DFT results

formula & symmetry & functional & electrical resistivity at 300 K [μΩ-cm] \\
\hline
trigonal Sb$_{5}$Te$_{4}$ & P-3m1 & r2SCAN meta-GGA & 106.5 \\
trigonal Al$_{17}$Ga$_{3}$Mo$_{4}$ & P321 & DFT (PBEsol) & 13.8 \\
orthorhombic Cu$_{2}$Pd$_{2}$Li & Amm2 & r2SCAN meta-GGA & 4.3 \\
tetragonal NbTi$_{4}$CN$_{4}$ & I4/mmm & r2SCAN meta-GGA & 22.4 \\